| formula | symmetry | case | theory | result |
|---|---|---|---|---|
| ZrGe$_{2}$N$_{4}$ | R3m | - | PET-OMAD-S+D3(BJ) (machine-learned potential) | second-order elastic constant C$_{44}$ 93.81 GPa; VRH Poisson's ratio 0.298; longitudinal sound velocity v$_{l}$ (polycrystalline) 7.268 km s⁻¹; speed of sound (shear waves, polycrystal) 3.901 km s⁻¹; elastic Debye temperature θ$_{D}$ 581.5 K |
| Zn6SSe4Te | P3m1 | - | PBEsol | lowest ω$_{opt}$(Γ) (< 0 if imaginary) 30.15 cm^-1; mean κ$_{lat}$ (T = 300 K) 9.492 W m⁻¹ K⁻¹; lattice thermal conductivity perpendicular to the c axis at 300 K 10.51 W m⁻¹ K⁻¹; Tr(κ$_{L}$)/3 at 300 K with zero isotopic mass variance 9.857 W m⁻¹ K⁻¹ |
| Cs$_{4}$Au$_{2}$PAs | Amm2 | - | PBEsol | enthalpy of formation -0.48 eV atom⁻¹ |
| MgAg$_{2}$SbS$_{4}$ | I-42m | in the MgCu$_{2}$SbS$_{4}$ lattice | HSE06 | calculated bandgap energy 0.00 eV |